Calculated properties

formula & symmetry & case & theory & result \\
\hline
Ti₅Fe₄Al & P4/mmm, no. 123 & - & r2SCAN & CIELAB lightness L* 77; colour parameter a* 1; yellowness (b*) 2; C* 3 \\
PrB2O4Cl & P-1 & - & r2SCAN & conduction-band effective mass 2.20 m_e \\
Cs₃Hg₂SnBr₉ & P3̄m1, no. 164 & - & r²SCAN+rVV10 & density of states at the Fermi level with spin-orbit coupling 0.07 per eV per atom \\
Ca₃MgSc₃Se₈ & R3̄m, no. 166 & - & r2SCAN & plasma energy ħω_p 2.30 eV; root-mean-square Fermi velocity 4.36 ×10⁵ m/s; ρ_0 × λ 40.9 ×10⁻¹⁶ Ω m²; lowest plasma frequency ω_p 2.15 eV; maximum plasma energy ħω_p 2.37 eV; ρ × λ (best axis) 39.2 ×10⁻¹⁶ Ω m² \\
Mg₅Au₄Bi & P4/mmm, no. 123 & - & r2SCAN & G-modulus 13.3 GPa; modulus of elasticity in tension 37.7 GPa; Poisson ratio 0.41; mass per unit volume 9.60 g/cm^3; bulk modulus under hydrostatic loading 73.6 GPa; elastic anisotropy (universal index) 3.0 \\
RbK2AlAs2 & Ibam & - & r²SCAN+rVV10 & distance to the convex hull 23 meV/atom; atomization energy per atom 2.73 eV per atom; mass per unit volume 2.95 g/cm^3 \\
AcPaPt₂Ge₂ & P3̄m1, no. 164 & - & r2SCAN & density of states at the Fermi level with spin-orbit coupling 0.19 per eV per atom \\
Nb₂NiRh & I4/mmm, no. 139 & - & r2SCAN & magnitude of the Ni quadrupole coupling constant 2.87 MHz; highest nuclear quadrupole resonance frequency of nickel 1.44 MHz; V_zz(Rh) -0.31 ×10²¹ V/m²; asymmetry parameter η of the Rh EFG tensor 0.00 \\
SrHfO₃ & Cmcm, no. 63 & - & r2SCAN & electron DOS effective mass 0.77 m_e; electron effective density of states (Nc) at room temperature 1.7e+19 cm⁻³; energy separation between the two lowest conduction bands 0.11 eV; hole effective mass 2.5 m_e; hole density-of-states effective mass 4.8 m_e; effective density of states at the valence band edge at room temperature 2.6e+20 cm⁻³ \\
CaFeSbO₅ & C2/c, no. 15 & - & r²SCAN+U & average partial charge on calcium by Bader partitioning 1.65 e; average partial charge on iron by Bader partitioning 1.84 e; average partial charge on antimony by Bader partitioning 3.11 e; average partial charge on oxygen by Bader partitioning -1.32 e \\
TiFe₄Pd & F4̄3m, no. 216 & - & r2SCAN & ⟨V_Bader⟩(Ti) 10.4 Å^3; ⟨V_Bader⟩(Fe) 12.6 Å^3; ⟨V_Bader⟩(Pd) 18.3 Å^3 \\
YGa₂Si & P4/mmm, no. 123 & - & r2SCAN & hyperbolic bandwidth 0.00 eV; average imaginary part of the interband relative permittivity (800–2500 nm) 50 \\
K₂SnS₂ & P2₁/c, no. 14 & - & r²SCAN+rVV10 & VBM-referenced center of mass of the occupied S 3p partial DOS -1.93 eV \\
Mg₃NiPt₁₂ & P4/mmm, no. 123 & - & r2SCAN & mass per unit volume 17.2 g/cm^3 \\
CsNaSeCl₆ & P312, no. 149 & - & r²SCAN+rVV10 & ⟨V_Bader⟩(Cs) 38.9 Å^3; ⟨V_Bader⟩(Na) 9.0 Å^3; ⟨V_Bader⟩(Se) 13.5 Å^3; ⟨V_Bader⟩(Cl) 33.6 Å^3 \\
HfNiIr₂ & P4/mmm, no. 123 & Ir-193 Mossbauer data & r2SCAN & δ(Ir) relative to metallic Ir 0.82 mm/s \\